rev-vdW-DF2 gives the band of the twist of CH2 bonded to C and Zn (mixed with the rock of CH3 bonded to C; one mode per cell) at the reacting site after the step Hf-O-H* + ZnEt2 → Hf-O-ZnEt* + C2H6 (earlier: HfCl4 binds at O-H and loses Cl as HCl, then H2O replaces the grafted group's Cl with OH, releasing HCl (three times)) on OH-terminated α-cristobalite SiO2(101) with 4.9 single Si-OH groups per nm² (1.6 nm² cell) (remark: not checked against measurements; the product may have lower forms) a per-cell infrared absorption intensity for light polarized normal to the surface of 1.5 km/mol.